Computed values

According to PET-OMat-S (machine-learned potential), hafnium gold nitride (Hf3AuN) (Pm-3m) has a bulk modulus of 171 GPa.
According to r2SCAN meta-GGA, a zirconium dopant on a tantalum site (ZrTa) (site 3 of 3) in tantalum tungsten oxide (Ta3WO6) (R3) (1 out of 12) has a mean distance from the doped site to its 6 nearest neighbours of 2.140 Å.